InGaZnO4 with an amorphous structure, Ga atom (with a share of the trapped electrons; neighbours O at 1.90, 1.91 and 1.95 Å; nearest metal In at 2.95 Å; 1.38 Å from the defect) at an O vacancy (charge 0; the missing O was bonded to 3 In and 1 Ga; nearest metals Ga at 1.4 Å, In at 1.9 Å, In at 2.2 Å, In at 2.6 Å and Ga at 3.4 Å) by r²SCAN (remark: such values missed their lab check; a learned potential made the glass) → quadrupole coupling C_Q of ⁷¹Ga 14.1 MHz, field-gradient asymmetry η 0.28